At the ωB97M-V without VV10//ωB97X-D3(BJ) level, gaseous Nb(NtBu)H3 (name: (tert-butylimido)trihydridoniobium) (remark: not checked against measurements) shows a mean static electronic polarizability of 16.1 Å³.
According to ωB97M-V without VV10//ωB97X-D3(BJ), gaseous Rh(MeCp)2 (name: bis(methylcyclopentadienyl)rhodium) (remark: not checked against measurements) has a mean static electronic polarizability of 24.5 Å³.